First-principles data

At the DFT (PBEsol) level, InPbI3 (Cmcm, #63) shows a calculated electronic band gap of 1.6 eV.
At the DFT (r2SCAN) level, HfZr2NbN4 (R3m, #160) (+0.75% [0001] uniaxial strain) shows a calculated electronic band gap of 0.0 eV.
At the WC level, CuAu-ordered InGaSb2 (P-4m2) (-2.4% uniaxial strain along [100]) shows a calculated electronic band gap of 0.0 eV. When unstrained Ga0.5In0.5Sb (alloy, F-43m) is measured, the band gap is 0.43 eV.
According to hybrid DFT (HSE06), ordered InSe0.5S0.5 (P-6m2, #187) (uniaxial [11-20] strain of -1.5%, laterally clamped) has a calculated electronic band gap of 1.2 eV.